Computed values

Ba$_3$EuI$_8$ (space group I4/mmm); r2SCAN+rVV10; magnetization: 0.15 T
Zr$_6$PdZn (space group Pm$\bar{3}$); r²SCAN; magnetization: 0.049 T; spin polarisation at the Fermi level: -2 %
Hf$_3$Cu$_2$Zn$_7$ (space group R$\bar{3}$m); r²SCAN; magnetization: 0.13 T; spin polarisation at the Fermi level: -13 %
La$_5$In$_4$ (space group C2/m); r²SCAN; magnetization: 0.047 T; spin polarisation at the Fermi level: 47 %
Cs$_2$KNiF$_6$ (space group I4/mmm); r2SCAN+U; magnetization: 0.066 T
Co$_4$Rh$_5$ (space group I4/mmm); r²SCAN; magnetization: 1.25 T; spin polarisation at the Fermi level: -49 %
Ni$_{12}$ZnGe$_3$ (space group P4/mmm); r²SCAN; magnetization: 0.17 T; spin polarisation at the Fermi level: -67 %
Ag$_2$AuF$_3$ (space group C2/m); r²SCAN; magnetization: 0.085 T; spin polarisation at the Fermi level: -70 %